loss of the CH3C(CH)C(CH2)CH3 ligand from adsorbed Ru(CH3C(CH)C(CH2)CH3)(CO)3, giving Ru(CO)3* + CH3C(CH)C(CH2)CH3*, on Ru(10-15) was studied in RPBE//rev-vdW-DF2, where its activation barrier relative to the adsorbed reactant equals 0.37 eV.
Within r2SCAN+rVV10//rev-vdW-DF2, SiBr3* → SiBr2* + Br* on Mo(321) (remark: the same calculation in rev-vdW-DF2 missed its lab check; a reactant or product has no intact minimum; further bonds break past the saddle) is found to have an activation barrier relative to the adsorbed reactant of 0.12 eV.